| Crystal | Symmetry | Case | Functional | Remark | Harmonic mean of the directional hole effective masses [m_0] |
|---|---|---|---|---|---|
| CaClI | C2/m, No. 12 | - | r²SCAN+rVV10 | doubtful | 1.071 |
| Hg3Cd5S7Se | P3m1, No. 156 | keeping the Hg3Zn5S7Se lattice | BEEF-vdW | - | 0.242 |
| cinnabar (HgS) | - | at p = 2 GPa | TPSS | - | 1.072 |
| CaPS3 | R-3, No. 148 | - | r²SCAN+D3(BJ) | - | 1.468 |
| HfSe2 | Pca2_1, No. 29 | - | TPSS | - | 0.275 |
| C36H30Te6 | P-1 | - | r²SCAN+D3(BJ) | doubtful | 1.925 |
| CaTiAs2O8 | C2/m, No. 12 | keeping the CaTiP2O8 lattice | DFT (PBEsol) | doubtful | 2.416 |
| Al4GaNP4 | Imm2, No. 44 | under uniaxial strain of +1% in the [001] direction | TASK | - | 0.434 |